First-principles data

crystal	space group	case	theory	remark	E_f [eV/atom]
K2BC3N3	Fdd2	-	PBEsol	-	-0.2
Ni4Zr3SiGe3	Imm2	-	MACE-MPA-0 (machine-learned potential)	-	-0.7
TaIrZn2	I-4m2	-	LDA	doubtful: it includes the strain energy of another functional's geometry	-0.3
Au3InSbBi	P21/m	-	HSE06	doubtful: it includes the strain energy of another functional's geometry	0.0
Mg3LuSc2N3O3	C2/m	-	HSE06	-	-2.3
Mo5V4	C2/m	-	vdW-DF2	-	-0.1
Li3AlCu12	Im-3m	-	SevenNet-l3i5 (machine-learned potential)	-	-0.1
PtCo5RhIrRu2	Cm	-	PBEsol	-	0.1
WSSe	Pnma	sheet, 1 layer	SevenNet-0 (machine-learned potential)	doubtful: it includes the strain energy of another functional's geometry	-0.8
Nb2TaKRb2O9	P3m1	-	HSE06	-	-2.6
Ni4Ba4SiGe7	Cm	-	HSE06	-	-0.4
ordered Ta0.75Nb0.25S2	Immm	-	HSE06	-	-1.0
CuNb2CS2	P3m1	-	LDA	doubtful: it includes the strain energy of another functional's geometry	-0.9
SnPt2Se6	P-31m	-	optB88-vdW	-	-0.4
CdHg6SeTeS5	Cm	-	PBEsol	-	-0.2
Pd2SrP4	I4/mmm	-	MACE-MPA-0 (machine-learned potential)	-	-0.6
Sn3GeCSi7	Cm	-	r2SCAN	doubtful: it includes the strain energy of another functional's geometry	0.3
Ti5Hf3C2N4	P1	-	HSE06	doubtful: it includes the strain energy of another functional's geometry	-1.3
In3Cu2Au3Pd	P-62m	-	PBEsol	-	-0.2
IrNbMg2	F-43m	-	r2SCAN+rVV10	doubtful: it includes the strain energy of another functional's geometry	-0.3
Sr6Te5Se	C2/m	-	BEEF-vdW	doubtful: it includes the strain energy of another functional's geometry	-1.8
AuAg7Ge2Sb	Cm	-	r2SCAN+rVV10	doubtful: it includes the strain energy of another functional's geometry	0.1
CrAg2Br6	R-3	2D sheet, 1 ML	rev-vdW-DF2	-	-0.6
La2Y2LuP5	C2/m	-	MACE-MPA-0 (machine-learned potential)	-	-1.6